{"compound": "X2-Y2SiO5", "method": "r²SCAN", "net magnetic moment μ [μB per atom]": 0.00}
{"compound": "GeRuO4", "space_group": "#65", "method": "r²SCAN", "calculated minimum vertical gap between the valence and conduction bands [eV]": 0.44}
{"compound": "Li3Hf9N11", "space_group": "#10", "method": "r²SCAN", "ΔH_f [eV/atom]": -1.76}
{"compound": "TlDy15O23(O2)", "space_group": "#1", "method": "r²SCAN", "incompressibility [GPa]": 149}
{"compound": "Sr10Sb2Te7", "space_group": "#63", "method": "HSE06", "calculated minimum vertical gap between the valence and conduction bands [eV]": 1.71}
{"compound": "Fe7AuB7", "space_group": "#63", "method": "r²SCAN", "remark": "the magnetic order is undecided", "net magnetic moment μ [μB per atom]": 0.91}
{"compound": "Ti2Si", "space_group": "Fddd", "method": "r²SCAN", "mean formation energy of a set of vacancies [eV]": 3.03}
{"compound": "KNaGa2O(BO3)2", "space_group": "#163", "method": "r²SCAN", "density [g/cm3]": 3.42, "crystal binding energy relative to isolated atoms [eV/atom]": 5.40}
{"compound": "LiCaAlN2", "space_group": "P21/c", "system": "(102) surface", "method": "r²SCAN", "γ_surf [J m-2]": 1.24}
{"compound": "Y2ZrC2", "space_group": "#164", "method": "r²SCAN+rVV10", "elastic shear modulus [GPa]": 49, "modulus of elasticity [GPa]": 125}
{"compound": "ZnVO3", "space_group": "#2", "method": "HSE06 (on a learned potential's structures, which DFT didn't relax again where its forces were small, with any size correction from that potential's own relaxations, and in HSE06's lattice)", "E_m (Cu_i, lowest-barrier path, HSE06) [eV]": 0.69}
{"compound": "Zr4In2GaN2 (0001) surface", "space_group": "#156", "system": "slab: large", "method": "r²SCAN", "CO adsorption energy (r2SCAN) [eV]": -0.41}
{"compound": "LiPtRhO4", "space_group": "#91", "method": "r²SCAN", "net magnetic moment μ [μB per atom]": 0.00}
{"compound": "Li3Ti3V5Co8Si8", "space_group": "Pmm2", "method": "r²SCAN", "elastic shear modulus [GPa]": 120, "modulus of elasticity [GPa]": 297}
{"compound": "LaThNiN (111) surface", "space_group": "#63", "system": "nonmagnetic calculation", "method": "LDA", "γ_surf [J m-2]": 1.15}
{"compound": "Ta3O6N", "space_group": "#205", "method": "HSE06", "calculated minimum vertical gap between the valence and conduction bands [eV]": 4.11, "calculated fundamental gap including spin–orbit effects [eV]": 3.99, "density [g/cm3]": 5.79, "decomposition energy ΔE_d (compound minus competing phases) [meV per atom]": 94}
{"compound": "Na7CaSi8O7N9", "space_group": "#1", "method": "r²SCAN+rVV10", "mean atomic volume [Å³ per atom]": 11.6}
{"compound": "Mg6AsPN2", "space_group": "#155", "method": "r²SCAN+rVV10", "ΔH_f [eV/atom]": -0.92}
{"compound": "Cs3Mo2O8", "space_group": "#1", "method": "r²SCAN+U", "net magnetic moment μ [μB per atom]": 0.00}
{"compound": "CaCu4Al (201) surface", "space_group": "#65", "method": "r²SCAN", "γ_surf [J m-2]": 1.32}
{"compound": "Ca2Pt2O7 (111) surface", "space_group": "#227", "method": "r²SCAN", "γ_surf [J m-2]": 1.30}
{"compound": "YScSb", "space_group": "#129", "system": "elements: metals", "method": "r²SCAN", "minimum site-exchange energy of two unlike atoms [eV]": 0.70}
{"compound": "Si3(BO3)4", "space_group": "#220", "system": "Cu_{i} defect", "method": "the study of a defect (r²SCAN, against HSE06's band edges)", "ΔE_f of the defect at midgap under optimal growth conditions for its formation [eV]": 2.12, "interstitial incorporation energy of copper from its elemental phase, with the Fermi level at the centre of the band gap [eV]": 2.12}
{"compound": "CaMg9Si10As20", "space_group": "#82", "method": "r²SCAN", "net magnetic moment μ [μB per atom]": 0.00}
{"compound": "Cd2TeSe", "space_group": "Pmc21", "method": "HSE06", "calculated bandgap [eV]": 1.39}
{"compound": "Th2Ni17-type Y2Ni17", "method": "r²SCAN", "ΔH_f [eV/atom]": -0.17}
{"compound": "GdScO2", "space_group": "#166", "method": "r²SCAN", "density [g/cm3]": 5.59, "decomposition energy ΔE_d (compound minus competing phases) [meV per atom]": 100, "crystal binding energy relative to isolated atoms [eV/atom]": 6.51}
{"compound": "ordered W0.875Mo0.125 (110) surface", "space_group": "#229", "method": "r²SCAN", "γ_surf [J m-2]": 3.47}
{"compound": "Pa2CF (0001) surface", "space_group": "#166", "method": "r²SCAN+rVV10", "γ_surf [J m-2]": 0.93}
{"compound": "MnFeH4", "space_group": "#1", "method": "r²SCAN", "incompressibility [GPa]": 75}
{"compound": "AgTiF7", "space_group": "#13", "method": "HSE06", "calculated bandgap [eV]": 2.77}
{"compound": "ordered CdTe0.5S0.5 (10-10) surface", "space_group": "#156", "method": "r²SCAN+rVV10", "γ_surf [J m-2]": 0.35}